First-principles data

[r²SCAN+rVV10] free-standing (100) slab of tetragonal (P42/nmc) ZrO2 with 8 cation layers, planes indexed using lattice constants 3.6, 3.6, 5.2 Å, after adsorption of 1 NH3 on each face of the 37 Å² cell (remark: not checked against measurements; it may have no barrier to the lower form; sensitive to the arrangement of H; only metastable): mean cation Bader charge in cation layer 1 (counted from the face with the higher vacuum level) = 2.63 e, mean cation Bader charge in cation layer 2 (counted from the face with the higher vacuum level) = 2.67 e, mean cation Bader charge in cation layer 3 (counted from the face with the higher vacuum level) = 2.69 e, mean cation Bader charge in cation layer 4 (counted from the face with the higher vacuum level) = 2.69 e, mean cation Bader charge in cation layer 5 (counted from the face with the higher vacuum level) = 2.69 e, mean cation Bader charge in cation layer 6 (counted from the face with the higher vacuum level) = 2.68 e
[ωB97M-V//ωB97X-D3(BJ)] removal of one neutral iodine atom from gaseous YCl2I⁻ to leave YCl2⁻ (remark: not checked against measurements): dissociation energy at 0 K = 3.81 eV
[r²SCAN] anatase TiO2 [I41/amd], Si on Ti's site: unpaired electrons (charge +3) = 1, unpaired electrons (charge +2) = 0.0, unpaired electrons (charge 0) = 0.0
[r²SCAN+rVV10//rev-vdW-DF2] an adlayer of atomic Co on Si-terminated CoSi2(111), 1.12 nm² cell (remark: not checked against measurements): mean formation energy per adsorbate (0.9 per nm², against Co(s)) = -0.29 eV